Computed values

When substitutional phosphorus on the magnesium site in magnesium aluminum oxide in Cmcm, orthorhombic (16.7% P doping) is calculated with HSE06, the lattice constant a is 2.782 Å, the unit-cell parameter b is 9.205 Å, the unit-cell edge length c is 9.530 Å, the average bond length at the dopant site (6 nearest neighbors) is 2.291 Å and the volumetric strain based on volume per atom is 2.684 %.
When a neutral Zr vacancy (15-fold site) in Zr2TiPtSi4 in Pm (32-atom cell, from the pure elements) is calculated with GGA-PBEsol, the energy of formation is 3.05 eV.
We ran r²SCAN+rVV10 on I substituting for Se (next to 3 Ti) in TiSn2S2Se4 in P-3m1 (1 in 16) (remark: doubtful) and found that its ΔE_sub is -0.21 eV.
We ran HSE06 on MgNi4Ga3 in R-3m (remark: doubtful: it includes the strain energy of another functional's geometry) and found that its E_form is -0.42 eV per atom.
We ran r²SCAN on the (110) surface of MgCdSSe in P4/mmm (10.9 Å film) and found that its ionization energy is 5.16 eV.
We ran r²SCAN+SOC on Sc2Cu2Bi(101) in P4/mbm, tetragonal (5.0 Å thick layer) (remark: doubtful: it includes the strain energy of another functional's geometry) and found that its surface energy per unit area is 1.30 J/m2.
We ran GGA-PBEsol on substitutional antimony on the bismuth site in Gd3Au3Bi4 in I-43d, cubic (site fraction 1/16) and found that its M_tot per cell is 84 μ_B and its largest on-site spin moment is 6.955 μ_B.
When a neutral Se vacancy (site 1 of 2) in a sheet of NbSe2I2 (30-atom cell) is calculated with HSE06 (remark: doubtful), the ionization energy is 5.84 eV.
We ran MS-PBEl on GdNbO4 in C2/c and found that its largest on-site spin moment is 6.815 μ_B.
We ran r²SCAN on substitutional manganese on the molybdenum site in Mo2AsP in P-6m2, hexagonal (site fraction 1/18) and found that its density of states within about 0.4 eV of the Fermi energy is 0.426 states/eV per atom, its spin polarization near EF is -6.53 %, its M_tot per cell is 2.839 μ_B and its largest on-site spin moment is 3.225 μ_B.
When Ti3VCN3(11-20) in R3m, rhombohedral (5.9 Å thick layer) is calculated with HSEsol, the work function Φ is 3.63 eV.
We ran HSE06 on Fe2Ni5 in C2/c, monoclinic and found that its density of states within about 0.4 eV of the Fermi energy is 0.279 states/eV per atom, its spin polarization near EF is -24.33 % and its largest on-site spin moment is 3.371 μ_B.
We ran BLYP on LaIrO4(001) in P2_1/c, monoclinic (11.1 Å thick layer) and found that its density of states within about 0.2 eV of the Fermi energy is 0.567 states/eV per atom.
We ran HSE06 on V5Al2C3 in R-3m, rhombohedral and found that its density of states within about 0.4 eV of the Fermi energy is 0.372 states/eV per atom.
We ran PET-OMat-S (machine-learned potential) on MgHf2Pt4Zn in R-3m, rhombohedral and found that its mean atomic volume is 16.9 Å³/atom.
When a film, in (110) orientation, of RuPdGa2 (t ≈ 9 Å, outermost Ga atoms replaced with Al) is calculated with HISS (remark: doubtful), the work function Φ is 4.91 eV.